With DFT (PBEsol), we obtain for HfN$_4$NbZr$_2$ in P-6m2, no. 187 a lattice constant a of 3.093 Å and a lattice constant c of 10.92 Å.